First-principles data

According to r2SCAN meta-GGA, TaMoSi (space group Pnma) has a calculated density of 10.98 g/cm3, a mean distance to the closest neighbouring atom of 2.517 Å, an a of 6.786 Å, a unit-cell parameter b of 3.375 Å, a c of 8.056 Å and an average Ta-site bond length (9 nearest neighbors) of 2.813 Å. According to PET-OMat-S (machine-learned potential), Hf2NbTe6 (space group P-31m) (P-31m order with 33% unlike pairs) (remark: doubtful: it includes the strain energy of another functional's geometry) has a formation energy per atom of -0.7 eV/atom. At the DFT-LDA level, Ga3AlN2Sb2 (space group Pm) (remark: doubtful: it includes the strain energy of another functional's geometry) shows a formation energy per atom of -0.2 eV/atom. According to BLYP, CsInBiH (space group P3m1) (+1% isotropic strain within the (0001) plane) (remark: doubtful) has a computed band gap Eg of 0.0 eV.